Calculated properties

Calculations on the aqueous cleavage of the Si-O bond of Si(OH)2-O in the ring Si(OH)2O(SiH2O)2 (a cluster model of strained SiO2) by HF2⁻ with NH4⁺ (3 further explicit waters, etchant at 1 mol/L, its parts already together, associative path) with LC-ωPBE-D3(BJ)/SMD//B3LYP-D4 (remark: this method missed its lab check) yield a Gibbs energy barrier at 25 °C (largest rise from the reactants or any minimum reached first) of 59.7 kJ/mol and a log10 of the Eyring rate per bond in s⁻¹ (25 °C, 1 mol/L of preassociated etchant) of 2.3.
Calculations on the aqueous cleavage of the Zr-O bond of Zr(OH)3-OZr(OH)3 (a cluster model of ZrO2) by acid hydrolysis with H3O⁺ (6 further explicit waters, etchant at 1 mol/L, hydrolysis) with ωB97M-V/C-PCM//B3LYP-D4 (remark: this method missed its lab check; the metal has fewer neighbors than in many solids, so may react far more easily than its film; the metal may hold too few waters; ωB97M-V's barriers on metals are below measured ones; forms with a further bridge, which can be much lower, were left out) yield a Gibbs energy barrier at 25 °C (largest rise from the reactants or any minimum reached first) of 71.5 kJ/mol and a log10 of the Eyring rate per bond in s⁻¹ (25 °C, 1 mol/L of etchant) of 0.3.
Calculations on the aqueous cleavage of the Si-N bond of SiF3-N(SiH3)2 (a cluster model of silicon nitride) by F⁻ (6 further explicit waters, etchant at 1 mol/L, an alternative to the lowest path found, associative path) with r2SCAN-D4/SMD//B3LYP-D4 (remark: this method missed its lab check; rough, as a constrained structure stands in for a saddle; ωB97M-V's Si-N barriers are far below those from measured etch rates) yield a Gibbs energy barrier at 25 °C (largest rise from the reactants or any minimum reached first) of 40.6 kJ/mol.
With ωB97M-V/C-PCM//B3LYP-D4, we obtain for the cleavage of the V–O bond by HF in water for the VO(OH)2-OVO(OH)2 cluster model of V2O5 (3 further explicit waters, etchant at 1 mol/L, an alternative to the lowest path found, a path on which the metal first binds the new group) (remark: this method missed its lab check; the metal has fewer neighbors than in many solids, so may react far more easily than its film; the metal may hold too few waters; ωB97M-V's barriers on metals are below measured ones; forms with a further bridge, which can be much lower, were left out) a Gibbs energy barrier at 25 °C (largest rise from the reactants or any minimum reached first) of 73.7 kJ/mol.
Calculations on the breaking of the V-O bond in a cluster model of V2O5, VO(OH)2-OVO(OH)2, on reaction with F⁻ in the aqueous phase (3 further explicit waters, etchant at 1 mol/L, a path on which the metal first binds the new group) with ωB97M-V/SMD//B3LYP-D4 (remark: this method missed its lab check; the vibrations don't confirm a saddle; the metal has fewer neighbors than in many solids, so may react far more easily than its film; the metal may hold too few waters; ωB97M-V's barriers on metals are below measured ones; forms with a further bridge, which can be much lower, were left out) yield a Gibbs energy barrier at 25 °C (largest rise from the reactants or any minimum reached first) of 41.3 kJ/mol and a log10 of the Eyring rate per bond in s⁻¹ (25 °C, 1 mol/L of etchant) of 5.6.
With LC-ωPBE-D3(BJ)/SMD//B3LYP-D4, we obtain for H3PO4-assisted hydrolysis of the Si–Ge bond in the SiGe cluster model Si(OH)3-GeH3 in aqueous solution (3 further explicit waters, etchant at 1 mol/L, an alternative to the lowest path found, associative path) (remark: this method missed its lab check; ωB97M-V's barriers for Ge and SiGe are far above those from measured etch rates) a Gibbs energy barrier at 25 °C (largest rise from the reactants or any minimum reached first) of 109.3 kJ/mol.
With LC-ωPBE-D3(BJ)/SMD//B3LYP-D4, we obtain for HF/H3O⁺-mediated aqueous Si-O bond scission in Si(OH)3-OSi(CH3)3, modelling a silylated oxide or a low-k film (3 further explicit waters, etchant at 1 mol/L, its parts already together, associative path) (remark: this method missed its lab check) a Gibbs energy barrier at 25 °C (largest rise from the reactants or any minimum reached first) of 67.8 kJ/mol and a log10 of the Eyring rate per bond in s⁻¹ (25 °C, 1 mol/L of preassociated etchant) of 0.9.
Calculations on the rupture of the B–O bond of B(OH)2-OSi(OH)3 (a molecular model of borosilicate glass) by the OH⁻ anion in water (6 further explicit waters, etchant at 1 mol/L, associative path) with LC-ωPBE-D3(BJ)/SMD//B3LYP-D4 (remark: this method missed its lab check) yield a Gibbs energy barrier at 25 °C (largest rise from the reactants or any minimum reached first) of 46.1 kJ/mol and a log10 of the Eyring rate per bond in s⁻¹ (25 °C, 1 mol/L of etchant) of 4.7.
Calculations on aqueous Si–N cleavage of the Si(NHSiH3)3-NH2 cluster model of SiN_x with water as the reactant and HF as the promoter (3 further explicit waters, etchant at 1 mol/L, associative path) with r2SCAN-D4/SMD//B3LYP-D4 (remark: this method missed its lab check; another of the molecules may react from a side branch more easily; ωB97M-V's Si-N barriers are far below those from measured etch rates) yield a Gibbs energy barrier at 25 °C (largest rise from the reactants or any minimum reached first) of 45.4 kJ/mol and a log10 of the Eyring rate per bond in s⁻¹ (25 °C, 1 mol/L of etchant) of 4.8.
Calculations on the breaking of the Si-O bond in a cluster model of SiO2, Si(OSiH3)F2-OSiH3, on reaction with F⁻ in the aqueous phase (2 further explicit waters, etchant at 1 mol/L, a second alternative to the lowest path found, associative path) with ωB97M-V/SMD//B3LYP-D4 (remark: this method missed its lab check; rough, as a constrained structure stands in for a saddle) yield a Gibbs energy barrier at 25 °C (largest rise from the reactants or any minimum reached first) of 65.1 kJ/mol.
Calculations on aqueous HF2⁻ attack on the Si-H bond of Si(SiH3)F2-H, a cluster model of silicon, in the presence of NH4⁺ (3 further explicit waters, etchant at 1 mol/L, its parts already together, associative path) with LC-ωPBE-D3(BJ)/SMD//B3LYP-D4 (remark: this method missed its lab check) yield a Gibbs energy barrier at 25 °C (largest rise from the reactants or any minimum reached first) of 45.4 kJ/mol and a log10 of the Eyring rate per bond in s⁻¹ (25 °C, 1 mol/L of preassociated etchant) of 4.8.
Calculations on the aqueous-phase Si–N bond cleavage of Si(OSiH3)(NH2)2–NHSiH3 (silicon oxynitride cluster) by HF2⁻ in the presence of NH4⁺ (3 further explicit waters, etchant at 1 mol/L, its parts already together, an alternative to the lowest path found, associative path) with r2SCAN-D4/SMD//B3LYP-D4 (remark: this method missed its lab check; ωB97M-V's Si-N barriers are far below those from measured etch rates) yield a Gibbs energy barrier at 25 °C (largest rise from the reactants or any minimum reached first) of 71.8 kJ/mol.
Calculations on the reaction Si(OH)3-OH + F⁻ (Si–O cleavage, aq) (4 further explicit waters, etchant at 1 mol/L, associative path) with DLPNO-CCSD(T)/CBS//B3LYP-D4 plus ωB97M-V/SMD solvation (remark: this method missed its lab check) yield a Gibbs energy barrier at 25 °C (largest rise from the reactants or any minimum reached first) of 74.4 kJ/mol and a log10 of the Eyring rate per bond in s⁻¹ (25 °C, 1 mol/L of etchant) of -0.2.
With ωB97M-V/C-PCM//B3LYP-D4, we obtain for aqueous-phase rupture of the Ge–O linkage in Ge(OH)F2-OSiH3, a cluster mimicking the oxide on SiGe, by HF in the presence of H3O⁺ (3 further explicit waters, etchant at 1 mol/L, its parts already together, an alternative to the lowest path found, associative path) (remark: this method missed its lab check; rough, as a constrained structure stands in for a saddle) a Gibbs energy barrier at 25 °C (largest rise from the reactants or any minimum reached first) of 44.0 kJ/mol.
With LC-ωPBE-D3(BJ)/SMD//B3LYP-D4, we obtain for the aqueous cleavage of the Si-N bond of Si(OH)3-N(SiH3)2 (a cluster model of silicon nitride) by acetic acid (3 further explicit waters, etchant at 1 mol/L, associative path) (remark: this method missed its lab check; ωB97M-V's Si-N barriers are far below those from measured etch rates) a Gibbs energy barrier at 25 °C (largest rise from the reactants or any minimum reached first) of 79.7 kJ/mol and a log10 of the Eyring rate per bond in s⁻¹ (25 °C, 1 mol/L of etchant) of -1.2.
Calculations on the Si-Si bond of SiH(OH)-Si on an edge of an H-terminated ten-atom silicon cluster (a (100) surface model), oxidized by H2O2 in the presence of HF in water (3 further explicit waters, etchant at 1 mol/L, its parts already together, multistep oxidation) with r2SCAN-D4/SMD//B3LYP-D4 (remark: this method missed its lab check) yield a Gibbs energy barrier at 25 °C (largest rise from the reactants or any minimum reached first) of 52.6 kJ/mol and a log10 of the Eyring rate per bond in s⁻¹ (25 °C, 1 mol/L of preassociated etchant) of 3.6.
Calculations on the aqueous HF + H3O⁺ etch step on an oxidized Ge nitride surface (cluster GeF3-NHGe(OH)3, Ge-N bond broken) (3 further explicit waters, etchant at 1 mol/L, its parts already together, associative path) with r2SCAN-D4/SMD//B3LYP-D4 (remark: this method missed its lab check; rough, as its top isn't a saddle) yield a Gibbs energy barrier at 25 °C (largest rise from the reactants or any minimum reached first) of 47.2 kJ/mol and a log10 of the Eyring rate per bond in s⁻¹ (25 °C, 1 mol/L of preassociated etchant) of 4.5.
Calculations on the attack of aqueous HF2⁻, accompanied by NH4⁺, that breaks the Ge–Ge bond of the Ge cluster model Ge(GeH3)2(OH)-GeH3 (3 further explicit waters, etchant at 1 mol/L, its parts already together, direct path with no adduct) with r2SCAN-D4/SMD//B3LYP-D4 (remark: this method missed its lab check; ωB97M-V's barriers for Ge and SiGe are far above those from measured etch rates) yield a Gibbs energy barrier at 25 °C (largest rise from the reactants or any minimum reached first) of 126.1 kJ/mol and a log10 of the Eyring rate per bond in s⁻¹ (25 °C, 1 mol/L of preassociated etchant) of -9.3.
Calculations on the breaking of the Si-O bond in a cluster model of SiO2, SiF3-OSiH3, on reaction with F⁻ in the aqueous phase (1 further explicit water, etchant at 1 mol/L, associative path) with PBE0-D3(BJ)/SMD//B3LYP-D4 (remark: this method missed its lab check; with so few waters the barrier may be far off) yield a Gibbs energy barrier at 25 °C (largest rise from the reactants or any minimum reached first, even off the path) of 73.2 kJ/mol and a log10 of the Eyring rate per bond in s⁻¹ (25 °C, 1 mol/L of etchant) of 0.0.
Calculations on the aqueous cleavage of the Si-H bond of Si-H on the dimer of a nine-atom cage cut from Si(100) and capped with H (a cluster model of silicon) by water (helped by NH3) (3 further explicit waters, etchant at 1 mol/L, an alternative to the lowest path found, associative path) with ωB97M-V/SMD//B3LYP-D4 (remark: this method missed its lab check) yield a Gibbs energy barrier at 25 °C (largest rise from the reactants or any minimum reached first) of 111.4 kJ/mol.
Calculations on the Si(NH2)3-OSiH3 + H2PO4⁻ reaction in water (Si–O cleavage, silicon oxynitride cluster model) (3 further explicit waters, etchant at 1 mol/L, an alternative to the lowest path found, associative path) with LC-ωPBE-D3(BJ)/SMD//B3LYP-D4 (remark: this method missed its lab check) yield a Gibbs energy barrier at 25 °C (largest rise from the reactants or any minimum reached first) of 100.0 kJ/mol.
Calculations on the aqueous cleavage of the Sn-O bond of Sn(OH)3-OSn(OH)2CH3 (a cluster model of a tin-oxo resist) by HF2⁻ (3 further explicit waters, etchant at 1 mol/L, a path on which the metal first binds the new group) with PBE0-D3(BJ)/SMD//B3LYP-D4 (remark: this method missed its lab check; the metal has fewer neighbors than in many solids, so may react far more easily than its film; the metal may hold too few waters; ωB97M-V's barriers on metals are below measured ones; forms with a further bridge, which can be much lower, were left out) yield a Gibbs energy barrier at 25 °C (largest rise from the reactants or any minimum reached first) of 42.4 kJ/mol and a log10 of the Eyring rate per bond in s⁻¹ (25 °C, 1 mol/L of etchant) of 5.4.
With ωB97M-V/SMD//B3LYP-D4, we obtain for the aqueous cleavage of the Si-Ge bond of Si(OH)2F-GeH3 (a cluster model of SiGe) by water (3 further explicit waters, in pure water, associative path) (remark: this method missed its lab check; ωB97M-V's barriers for Ge and SiGe are far above those from measured etch rates) a Gibbs energy barrier at 25 °C (largest rise from the reactants or any minimum reached first) of 70.9 kJ/mol and a log10 of the Eyring rate per bond in s⁻¹ (25 °C, in pure water) of 0.4.
With ωB97M-V/C-PCM//B3LYP-D4, we obtain for Si–O bond hydrolysis of Si(OH)2F-OH in water (3 further explicit waters, in pure water, an alternative to the lowest path found, associative path) (remark: this method missed its lab check; a structure keeps a stray imaginary mode) a Gibbs energy barrier at 25 °C (largest rise from the reactants or any minimum reached first) of 70.5 kJ/mol.